First-principles data

niobium tungsten molybdenum oxide (Nb<sub>2</sub>WMoO<sub>8</sub>) in Cmmm / HSE06 / magnetic moment: 0.16 μB/atom